Computed values

## BaRh2Cu3 (space group Cmcm)
r²SCAN results
ρ × λ (worst axis): 94.1 ×10⁻¹⁶ Ω m²

## CrSn3(PO4)6 (space group R3)
r²SCAN results
m_h* (ab plane): 16 m₀
effective mass of holes in the c direction: 4.1 m₀

## Fe2IrSi (space group #99)
r²SCAN results
magnitude of the spin contribution to the iridium magnetic moment in the presence of SOC: 0.20 Bohr magnetons
net spin moment μ_S from a spin-orbit calculation: 5.01 μB per formula unit

## CsCdZnCl5 (space group #15)
r2SCAN+rVV10 results
Cl 3p electron count per atom (filled states): 5.7
occupied Cl 3p band center relative to the valence band maximum: -1.14 eV